hexagonal Laves phase LaOs2 was studied in r2SCAN, where its average partial charge on lanthanum by Bader partitioning equals 1.39 e and its average partial charge on osmium by Bader partitioning equals -0.70 e.